First-principles data

1. gas-phase reaction YCl2(NHtBu) → YCl2 + NHtBu: PBE0-D3(BJ) Y-N bond length to the leaving ligand in the reactant 2.097 Å, total Wiberg-Mayer bond order to the dissociating ligand 1.06, relaxed bond stiffness (inverse compliance) of the bond being cleaved 256 N/m, Bader charge of the leaving ligand in the reactant -0.62 e, electronic dissociation energy to frozen fragments 399 kJ mol⁻¹
2. the gas-phase reaction YCl2(hmds) → YCl2 + hmds, hmds: bis(trimethylsilyl)amido: PBE0-D3(BJ) Y-N bond length to the leaving ligand in the reactant 2.152 Å, total Wiberg-Mayer bond order to the dissociating ligand 0.76, relaxed bond stiffness (inverse compliance) of the bond being cleaved 190 N/m, Bader charge of the leaving ligand in the reactant -0.61 e, electronic dissociation energy to frozen fragments 538 kJ mol⁻¹
3. gas-phase reaction Y(NEtMe)3 → Y(NEtMe)2 + NEtMe: PBE0-D3(BJ) Y-N bond length to the leaving ligand in the reactant 2.161 Å, total Wiberg-Mayer bond order to the dissociating ligand 0.87, relaxed bond stiffness (inverse compliance) of the bond being cleaved 210 N/m, Bader charge of the leaving ligand in the reactant -0.69 e, electronic dissociation energy to frozen fragments 351 kJ mol⁻¹
4. gas-phase reaction Y(iPr-fmd)3 → Y(iPr-fmd)2 + iPr-fmd, iPr-fmd: N,N'-diisopropylformamidinato: PBE0-D3(BJ) Y-N bond length to the leaving ligand in the reactant 2.355 Å, total Wiberg-Mayer bond order to the dissociating ligand 0.85, Bader charge of the leaving ligand in the reactant -0.75 e, electronic dissociation energy to frozen fragments 522 kJ mol⁻¹
5. gas-phase reaction YCp2(NMe2) → YCp2 + NMe2: PBE0-D3(BJ) Y-N bond length to the leaving ligand in the reactant 2.178 Å, total Wiberg-Mayer bond order to the dissociating ligand 0.90, relaxed bond stiffness (inverse compliance) of the bond being cleaved 211 N/m, Bader charge of the leaving ligand in the reactant -0.68 e, electronic dissociation energy to frozen fragments 352 kJ mol⁻¹
6. the gas-phase reaction Y(NCO)3 → Y(NCO)2 + NCO: PBE0-D3(BJ) Y-N bond length to the leaving ligand in the reactant 2.138 Å, total Wiberg-Mayer bond order to the dissociating ligand 0.75, relaxed bond stiffness (inverse compliance) of the bond being cleaved 237 N/m, Bader charge of the leaving ligand in the reactant -0.76 e, electronic dissociation energy to frozen fragments 513 kJ mol⁻¹
7. gas-phase reaction YCl3(NHMe2) → YCl3 + HNMe2: PBE0-D3(BJ) Y-N bond length to the leaving ligand in the reactant 2.402 Å, total Wiberg-Mayer bond order to the dissociating ligand 0.41, relaxed bond stiffness (inverse compliance) of the bond being cleaved 103 N/m, Bader charge of the leaving ligand in the reactant 0.09 e, electronic dissociation energy to frozen fragments 175 kJ mol⁻¹
8. the gas-phase reaction Y(NHMe)3 → Y(NHMe)2 + NHMe: PBE0-D3(BJ) Y-N bond length to the leaving ligand in the reactant 2.151 Å, total Wiberg-Mayer bond order to the dissociating ligand 0.93, relaxed bond stiffness (inverse compliance) of the bond being cleaved 226 N/m, Bader charge of the leaving ligand in the reactant -0.70 e, electronic dissociation energy to frozen fragments 369 kJ mol⁻¹